ferroelectric orthorhombic hafnium dioxide, W_Hf defect
functional: PBE0
metastable double acceptor level (2-/1-) above E_v: 5.64 eV
metastable triple acceptor level (3-/2-) above E_v: 5.50 eV

beta-gallia (space group C2/m, no. 12), nearest-neighbor Li_Ga–Vac_O pair
functional: HSE06
E_b for Fermi level at the host's own trapped hole's level (positive = bound): 0.34 eV
E_b for Fermi level in the middle of the gap (positive = bound): 2.52 eV
E_b for Fermi level at the conduction band minimum (positive = bound): 0.90 eV
E_b for neutral pair from neutral constituents (positive = bound): 5.07 eV

anti-Th3P4-type Tb4Bi3, (211) surface plane, terminated by half a plane of Tb over Tb and Bi
functional: r2SCAN+rVV10
average surface energy of the two slab faces: 1.10 J/m2
average of the principal surface stresses (mean of both faces, tension positive): 0.4 N/m

AlPSe3S (space group P1)
functional: r2SCAN+rVV10
first-neighbor distance r(P–S): 2.06 Å
first-neighbor distance r(P–Se): 2.21 Å
first-neighbor distance r(Al–S): 2.28 Å

Ca2Pd3In (space group R-3m), (10-11) surface, ending in Pd over Ca and, on the other side, ending in Ca over Pd2In
functional: r²SCAN
average surface energy of the two slab faces: 1.05 J/m2
average of the principal surface stresses (mean of both faces, tension positive): 1.4 N/m

CaPd3O4 (space group Pm-3n), (100) surface, ending in half a plane of CaPd2 over PdO4
functional: r²SCAN
mean of the two principal surface stresses (tension positive): 1.1 N/m

C18H28Cl4N4O10S2Zn (space group P-1, no. 2), (1-10) surface plane, terminated by H (out of CHS) over H (out of CH), H, C (out of CH), CH (out of COH), half a plane of H, N, H (out of CH), Cl, C (out of CH), half a plane of H, O (out of COH), H, Cl, O, H (out of CH), H, CH2, C (out of CH), CH, H, CS (out of CHS) and C2O2, from the bulk band edges
functional: r2SCAN+rVV10
EA: 1.64 eV

Ba3W2O9 (space group R-3c, no. 167), K_Ba defect, growth conditions most conducive to defect formation
functional: r2SCAN with HSE06 band edges
defect formation energy at mid-gap: 0.16 eV

Fe11Si (space group Cmmm, no. 65), (001) surface plane, terminated by Fe2Si over 3 Fe
functional: r²SCAN
electron work function: 3.77 eV

Ti2.5V2.5Te4 (space group I4/m, no. 87), random mixed crystal
functional: r²SCAN
average Ti–Ti nearest-neighbor distance: 2.90 Å
mean Ti–V NN distance: 2.90 Å
mean Ti–Te NN distance: 2.86 Å
average V–V nearest-neighbor distance: 2.83 Å
mean V–Te NN distance: 2.84 Å

Bi5Fe2O12 (space group C2/m, no. 12)
functional: r²SCAN
net magnetization: 0.00 μB/atom

Zn2Sn2AsP3 (space group C2), As vacancy
functional: r2SCAN with HSE06 band edges
free-to-bound emission linewidth at 300 K (electron capture in charge state +1): 0.21 eV